HSE06 gives LiSr4BiTe3 in Pnma a calculated E<sub>gap</sub> of 1.85 eV. HSE06 gives cubic TlY<sub>3</sub>O<sub>6</sub> in Ia-3, cubic a formation energy of -2.91 eV per atom. r²SCAN gives the (001) surface plane of orthorhombic Ta<sub>4</sub>V<sub>3</sub>B<sub>4</sub>C<sub>4</sub> in Immm, orthorhombic an adsorption energy of intact H<sub>2</sub>O (r²SCAN) of -0.60 eV. r²SCAN gives orthorhombic LiCu<sub>2</sub>PS<sub>4</sub> in Pmn2<sub>1</sub>, orthorhombic a shear modulus of elasticity of 29 GPa and an E of 75 GPa.